polar orthorhombic (Pca21) Hf₀.₅Zr₀.₅O₂ with Ti on 25% of the cation sites, stress-free, one quasi-random Hf12Zr12Ti8O64 cell, uniform polarization reversal with oxygen crossing the cation planes, through Pbcm by r²SCAN+rVV10 (remark: this method missed its lab check; real films switch at far lower fields) → intrinsic Ec from the steepest slope of the path (forward) 12.5 MV/cm, Ec (intrinsic, max. path slope, backward) 12.5 MV/cm
ZrO₂ in the polar orthorhombic Pca2_1 structure doped with Si at 3.12% of cation sites and containing uncompensated O vacancies at 1.56% of O sites, stress-free, one quasi-random Zr31SiO63 cell, uniform polarization reversal with the polar and spacer layers swapping roles by LDA (remark: the same calculation in r2SCAN+rVV10 missed its lab check; real films switch at far lower fields) → intrinsic Ec from the steepest slope of the path (forward) 10.3 MV/cm, Ec (intrinsic, max. path slope, backward) 6.9 MV/cm
polar orthorhombic (Pca21) Hf₀.₅Zr₀.₅O₂ with Ca on 3.12% of the cation sites and compensating vacancies on 1.56% of the O sites, (001) film at -3% biaxial strain, one quasi-random Zr16Hf15CaO63 cell, uniform polarization reversal through the tetragonal structure by r²SCAN+rVV10 (remark: this method missed its lab check; real films switch at far lower fields) → intrinsic Ec from the steepest slope of the path (forward) 10.9 MV/cm, Ec (intrinsic, max. path slope, backward) 8.5 MV/cm
Ca and Hf co-doped wurtzite Al₀.₇₅Sc₀.₂₅N (2.08% and 2.08% of cation sites, respectively), stress-free, one quasi-random Al34Sc12HfCaN48 cell, uniform polarization reversal through the layered hexagonal structure by GGA-PBEsol (remark: the same calculation in r2SCAN+rVV10 missed its lab check; real films switch at far lower fields) → intrinsic Ec from the steepest slope of the path (forward) 12.9 MV/cm, Ec (intrinsic, max. path slope, backward) 12.0 MV/cm